{"formula": "Br4 Na1 Tm1", "sg": "P2/m, monoclinic", "xc": "r2SCAN+rVV10", "closest Tm–Br contact distance [Å]": 2.71, "closest Na–Br contact distance [Å]": 2.90}